{"formula": "InAl₃N₄", "sg": "P3m1, trigonal", "case": "-1.2% strain applied along the [0001] axis", "xc": "DFT (PBEsol)", "V/N [Å³/atom]": 11.6}
{"formula": "rhombohedral BiAlO3", "sg": "R3c", "case": "-0.75% biaxial strain in the (0001) plane", "xc": "r2SCAN+D4", "calculated minimum vertical band gap [eV]": 3.421}